First-principles data

* H2PO4⁻-assisted reaction Si(OH)F2-OSiH3 + H2O (aq, Si-O cleavage, SiO2 cluster model), 3 added explicit waters, c(etchant) = 1 mol/L, along the associative path: PBE0-D3(BJ)/SMD//B3LYP-D4 (remark: this method missed its lab check) Gibbs free energy of association of the separated reactants into the reactant complex at 25 °C 0.5 kJ/mol, Gibbs free energy change at 25 °C from the separated reactants to transition state 1 (Si-O bond-forming step) 26.2 kJ/mol, relative free energy ΔG of the adduct IM1 at 25 °C (separated reactants taken as zero) 14.5 kJ/mol, G_rel of the 2nd TS (H transfer, 25 °C, reference: reactants at infinite separation) 11.9 kJ/mol, Gibbs free energy change from the separated reactants to the second intermediate, an adduct, at 25 °C 7.7 kJ/mol, relative Gibbs energy of intermediate 3 (adduct, 25 °C, separated reactants = 0) 30.8 kJ/mol
* H3PO4-assisted Si-O hydrolysis step in aqueous etching of SiO2 (modeled by the Si(OSiH3)(OH)F-OSiH3 cluster), 3 added explicit waters, c(etchant) = 1 mol/L, along the associative path: LC-ωPBE-D3(BJ)/SMD//B3LYP-D4 (remark: this method missed its lab check) Gibbs free energy of association of the separated reactants into the reactant complex at 25 °C 17.0 kJ/mol, Gibbs free energy change at 25 °C from the separated reactants to transition state 1 (Si-O bond-forming step) 66.0 kJ/mol, relative free energy ΔG of the adduct IM1 at 25 °C (separated reactants taken as zero) 41.1 kJ/mol, G_rel of the 2nd TS (H transfer, 25 °C, reference: reactants at infinite separation) 53.5 kJ/mol, Gibbs free energy change from the separated reactants to the second intermediate, an adduct, at 25 °C 49.1 kJ/mol, relative Gibbs energy of intermediate 3 (adduct, 25 °C, separated reactants = 0) 58.4 kJ/mol
* the aqueous oxidation of the Ge-Si bond of GeH2(SiH3)-SiH3 (a cluster model of SiGe) by HO2⁻, 2 further explicit waters, etchant at 1 mol/L, multistep oxidation: ωB97M-V/SMD//B3LYP-D4 (remark: this method missed its lab check) Gibbs free energy of association of the separated reactants into the reactant complex at 25 °C 29.7 kJ/mol, ΔG of the pre-cleavage intermediate measured from the separated reactants at 25 °C 16.6 kJ/mol, Gibbs energy of the second transition state relative to the separated reactants (Ge-O forms, Ge-Si breaks and O-O breaks, 25 °C) 48.9 kJ/mol, free energy of the product complex with respect to the isolated reactants at 25 °C -411.6 kJ/mol
* reaction of HF with Si(OH)F2–OSi(OH)3 (model compound for SiO2) that cleaves the Si–O linkage in aqueous solution, 3 added explicit waters, c(etchant) = 1 mol/L, along the associative path: PBE0-D3(BJ)/SMD//B3LYP-D4 (remark: this method missed its lab check) Gibbs free energy of association of the separated reactants into the reactant complex at 25 °C 0.2 kJ/mol, Gibbs free energy change at 25 °C from the separated reactants to transition state 1 (Si-F bond-forming step) 30.8 kJ/mol, relative free energy ΔG of the adduct IM1 at 25 °C (separated reactants taken as zero) 5.8 kJ/mol, G_rel of the 2nd TS (H transfer, 25 °C, reference: reactants at infinite separation) 28.8 kJ/mol, Gibbs free energy change from the separated reactants to the second intermediate, an adduct, at 25 °C 28.2 kJ/mol, free energy of the product complex with respect to the isolated reactants at 25 °C 16.5 kJ/mol
* the aqueous cleavage of the Si-Si bond of SiH2(OH)-SiH2PH2 (a cluster model of phosphorus-doped silicon) by OH⁻, 3 further explicit waters, etchant at 1 mol/L, associative path: PBE0-D3(BJ)/SMD//B3LYP-D4 (remark: this method missed its lab check) Gibbs free energy of association of the separated reactants into the reactant complex at 25 °C -15.2 kJ/mol, Gibbs free energy of the first transition state (Si-O bond formation and 2 H transfers) relative to the separated reactants at 25 °C 42.6 kJ/mol, relative free energy ΔG of the adduct IM1 at 25 °C (separated reactants taken as zero) 20.5 kJ/mol, second-intermediate free energy referenced to the free reactants (bond broken, entering group bonded to the centre, 25 °C) -9.3 kJ/mol, free energy of the third activated complex (H transfer) relative to the sum of the individual reactant free energies at 25 °C -2.9 kJ/mol, free energy of the product complex with respect to the isolated reactants at 25 °C -84.2 kJ/mol
* Si–Si bond rupture on H₂O attack in aqueous medium (silicon represented by the cluster Si(SiH3)(OH)2–SiH3), direct reaction in pure water with 3 more waters included explicitly, no intermediate adduct: r²SCAN-D4/SMD//B3LYP-D4 (remark: this method missed its lab check) Gibbs free energy of association of the separated reactants into the reactant complex at 25 °C 4.6 kJ/mol, ΔG‡ relative to separated reactants at 25 °C (TS1: Si–O forming, Si–Si breaking, H transfer) 78.1 kJ/mol, free energy at 25 °C of the bond-cleaved intermediate with a new group on the centre, relative to the isolated reactants 63.4 kJ/mol, G_rel of the 2nd TS (H transfer, 25 °C, reference: reactants at infinite separation) 55.2 kJ/mol, free energy of the product complex with respect to the isolated reactants at 25 °C -95.1 kJ/mol
* aqueous cleavage of the Ga-N bond of Ga(OH)2(H2O)-NHGa(OH)2(H2O) (a cluster model of GaN) by H2O2 (keeping its O-O bond), 3 additional explicit H₂O, etchant at 1 mol L⁻¹, path starting with binding of the new group at the metal center: r²SCAN-D4/SMD//B3LYP-D4 (remark: this method missed its lab check; includes the metal's uptake of water; the metal may hold too few waters; forms with a further bridge, which can be much lower, were left out) Gibbs free energy of association of the separated reactants into the reactant complex at 25 °C -16.3 kJ/mol, ΔG‡(TS1) vs. separated reactants (Ga–O formation + H transfer, 25 °C) 13.2 kJ/mol, Gibbs energy with respect to the infinitely separated reactants of the intermediate with the bond intact and a new group other than water coordinated to the metal at 25 °C -12.3 kJ/mol, relative free energy of TS2 at 25 °C (Ga-N cleavage, separated reactants taken as zero) 52.6 kJ/mol, free energy of the product complex with respect to the isolated reactants at 25 °C -25.2 kJ/mol
* NH3-assisted Si-O hydrolysis step in aqueous etching of SiO2 (modeled by the SiF3-OSiH3 cluster), 3 added explicit waters, c(etchant) = 1 mol/L, along the associative path: PBE0-D3(BJ)/SMD//B3LYP-D4 (remark: this method missed its lab check) Gibbs free energy of association of the separated reactants into the reactant complex at 25 °C 32.2 kJ/mol, relative free energy ΔG of the adduct IM1 at 25 °C (separated reactants taken as zero) 6.3 kJ/mol, Gibbs free energy change from the separated reactants to the second intermediate, an adduct, at 25 °C -35.1 kJ/mol, ΔG(isolated reactants → TS3) at 25 °C with the Si-O bond forming in TS3 -0.2 kJ/mol, relative Gibbs energy of intermediate 3 (adduct, 25 °C, separated reactants = 0) -6.0 kJ/mol, free energy of TS4 (3 hydrogen transfers) relative to the isolated reactants at 25 °C 22.5 kJ/mol
* aqueous cleavage of the Ti-N bond of Ti(NH2)3-NHTi(NH2)3 (a cluster model of a nitrogen-rich nitride of Ti) by water, hydrolysis in pure water, 3 additional explicit water molecules: ωB97M-V/C-PCM//B3LYP-D4 (remark: this method missed its lab check; includes the metal's uptake of water; the metal may hold too few waters; forms with a further bridge, which can be much lower, were left out) Gibbs free energy of association of the separated reactants into the reactant complex at 25 °C -298.7 kJ/mol, ΔG_TS relative to the free reactants for Ti–N bond scission at 25 °C -263.3 kJ/mol, free energy of the product complex with respect to the isolated reactants at 25 °C -327.0 kJ/mol
* the aqueous cleavage of the Si-Si bond of Si(OH)3-SiH3 (a cluster model of silicon) by water, 6 further explicit waters, in pure water, associative path: ωB97M-V/SMD//B3LYP-D4 (remark: this method missed its lab check) Gibbs free energy of association of the separated reactants into the reactant complex at 25 °C 10.4 kJ/mol, relative Gibbs energy of the intermediate adduct (25 °C, separated reactants taken as zero) 80.4 kJ/mol, Gibbs energy ΔG of the second TS (silicon–silicon bond cleavage and hydrogen transfer) relative to the separate reactants at 25 °C 90.9 kJ/mol, free energy of the product complex with respect to the isolated reactants at 25 °C -106.7 kJ/mol
* Si–Si bond breaking by HF attack on Si(OH)3-SiH3 in water (cluster model for Si), 4 added explicit waters, c(etchant) = 1 mol/L, along the associative path: PBE0-D3(BJ)/SMD//B3LYP-D4 (remark: this method missed its lab check) Gibbs free energy of association of the separated reactants into the reactant complex at 25 °C 14.3 kJ/mol, Gibbs free energy change at 25 °C from the separated reactants to transition state 1 (Si-F bond-forming step) 58.3 kJ/mol, relative free energy ΔG of the adduct IM1 at 25 °C (separated reactants taken as zero) 36.6 kJ/mol, ΔG(separated reactants → TS2) for Si–Si bond cleavage at 25 °C 67.4 kJ/mol, second-intermediate free energy referenced to the free reactants (bond broken, entering group bonded to the centre, 25 °C) 53.9 kJ/mol, free energy of the third activated complex (H transfer) relative to the sum of the individual reactant free energies at 25 °C 55.2 kJ/mol
* the aqueous cleavage of the Si-Si bond of Si(SiH3)(OH)2-SiH3 (a cluster model of silicon) by OH⁻, 3 further explicit waters, etchant at 1 mol/L, associative path: ωB97M-V/C-PCM//B3LYP-D4 (remark: this method missed its lab check) Gibbs free energy of association of the separated reactants into the reactant complex at 25 °C -16.5 kJ/mol, Gibbs free energy change at 25 °C from the separated reactants to transition state 1 (Si-O bond-forming step) 28.2 kJ/mol, relative free energy ΔG of the adduct IM1 at 25 °C (separated reactants taken as zero) 2.2 kJ/mol, ΔG(separated reactants → TS2) for Si–Si bond cleavage at 25 °C 3.3 kJ/mol, second-intermediate free energy referenced to the free reactants (bond broken, entering group bonded to the centre, 25 °C) -35.5 kJ/mol, free energy of the third activated complex (H transfer) relative to the sum of the individual reactant free energies at 25 °C -25.7 kJ/mol